Computed values

tetragonal molybdenum silicide MoSi2 (space group I4/mmm), Pt in solid solution, rich limits from the elemental reference phases or the onset of spontaneous vacancy formation, neglecting secondary compound phases; PBEsol on r2SCAN geometries (remark: not checked against measurements; may not be converged with the cell's size; this route is in doubt); Mo-rich equilibrium activation enthalpy of interstitial diffusion, with its most stable site as the zero of energy: 5.82 eV; Si-rich equilibrium activation enthalpy of interstitial diffusion, with its most stable site as the zero of energy: 7.06 eV
trigonal vanadium nitride V2N (space group P-31m), Ru in solid solution, rich limits from the elemental reference phases or the onset of spontaneous vacancy formation, neglecting secondary compound phases; PBEsol on r2SCAN geometries (remark: not checked against measurements); V-rich equilibrium activation enthalpy of interstitial diffusion, with its most stable site as the zero of energy: 4.82 eV; N-rich equilibrium activation enthalpy of interstitial diffusion, with its most stable site as the zero of energy: 6.50 eV
orthorhombic titanium silicide TiSi2 (space group Fddd), In in solid solution, rich limits from the elemental reference phases or the onset of spontaneous vacancy formation, neglecting secondary compound phases; RPBE on r2SCAN geometries (remark: not checked against measurements); Ti-rich equilibrium activation enthalpy of interstitial diffusion, with its most stable site as the zero of energy: 4.31 eV; Si-rich equilibrium activation enthalpy of interstitial diffusion, with its most stable site as the zero of energy: 3.54 eV
tetragonal tungsten silicide WSi2 (space group I4/mmm), Mo in solid solution, rich limits from the elemental reference phases or the onset of spontaneous vacancy formation, neglecting secondary compound phases; RPBE on r2SCAN geometries (remark: not checked against measurements; may not be converged with the cell's size; this route is in doubt); W-rich equilibrium activation enthalpy of interstitial diffusion, with its most stable site as the zero of energy: 9.51 eV; Si-rich equilibrium activation enthalpy of interstitial diffusion, with its most stable site as the zero of energy: 10.41 eV
tetragonal titanium nitride Ti2N (space group P42/mnm), Mo in solid solution, rich limits from the elemental reference phases or the onset of spontaneous vacancy formation, neglecting secondary compound phases; RPBE on r2SCAN geometries (remark: not checked against measurements; a lower, disordered structure isn't counted; this route is in doubt); Ti-rich equilibrium activation enthalpy of interstitial diffusion, with its most stable site as the zero of energy: 4.96 eV; N-rich equilibrium activation enthalpy of interstitial diffusion, with its most stable site as the zero of energy: 6.73 eV
Ti5Si3 (space group P63/mcm), dissolved Sn, rich limits set by the pure elements or spontaneous vacancies, ignoring other compounds; DFT (r2SCAN) (remark: not checked against measurements; this route is in doubt); Ti-rich equilibrium activation enthalpy of interstitial diffusion, with its most stable site as the zero of energy: 4.72 eV; Si-rich equilibrium activation enthalpy of interstitial diffusion, with its most stable site as the zero of energy: 3.09 eV
cubic tungsten nitride WN (space group Pm-3m), Li in solid solution, rich limits from the elemental reference phases or the onset of spontaneous vacancy formation, neglecting secondary compound phases; optB86b-vdW on r2SCAN geometries (remark: not checked against measurements); W-rich equilibrium activation enthalpy of interstitial diffusion, with its most stable site as the zero of energy: 7.05 eV; N-rich equilibrium activation enthalpy of interstitial diffusion, with its most stable site as the zero of energy: 7.05 eV
NiSi (space group Pnma), dissolved Zn, rich limits set by the pure elements or spontaneous vacancies, ignoring other compounds; PBEsol on r2SCAN geometries (remark: not checked against measurements); Ni-rich equilibrium activation enthalpy of interstitial diffusion, with its most stable site as the zero of energy: 4.17 eV; Si-rich equilibrium activation enthalpy of interstitial diffusion, with its most stable site as the zero of energy: 2.99 eV
orthorhombic molybdenum carbide Mo2C (space group Pbcn), Al in solid solution, rich limits from the elemental reference phases or the onset of spontaneous vacancy formation, neglecting secondary compound phases; optB86b-vdW on r2SCAN geometries (remark: not checked against measurements); Mo-rich equilibrium activation enthalpy of interstitial diffusion, with its most stable site as the zero of energy: 4.88 eV; C-rich equilibrium activation enthalpy of interstitial diffusion, with its most stable site as the zero of energy: 5.16 eV
hexagonal tantalum nitride TaN (space group P-6m2), Ag in solid solution, rich limits from the elemental reference phases or the onset of spontaneous vacancy formation, neglecting secondary compound phases; RPBE on r2SCAN geometries (remark: not checked against measurements; a lower, disordered structure isn't counted; this route is in doubt); Ta-rich equilibrium activation enthalpy of interstitial diffusion, with its most stable site as the zero of energy: 10.43 eV; N-rich equilibrium activation enthalpy of interstitial diffusion, with its most stable site as the zero of energy: 12.32 eV
hexagonal titanium boride TiB2 (space group P6/mmm), Ni in solid solution, rich limits from the elemental reference phases or the onset of spontaneous vacancy formation, neglecting secondary compound phases; optB86b-vdW on r2SCAN geometries (remark: not checked against measurements; may not be converged with the cell's size; this route is in doubt); Ti-rich equilibrium activation enthalpy of interstitial diffusion, with its most stable site as the zero of energy: 5.85 eV; B-rich equilibrium activation enthalpy of interstitial diffusion, with its most stable site as the zero of energy: 5.93 eV
cubic hafnium nitride HfN (space group Fm-3m), Ti in solid solution, rich limits from the elemental reference phases or the onset of spontaneous vacancy formation, neglecting secondary compound phases; DFT (r2SCAN) (remark: not checked against measurements); Hf-rich equilibrium activation enthalpy of interstitial diffusion, with its most stable site as the zero of energy: 10.53 eV; N-rich equilibrium activation enthalpy of interstitial diffusion, with its most stable site as the zero of energy: 11.42 eV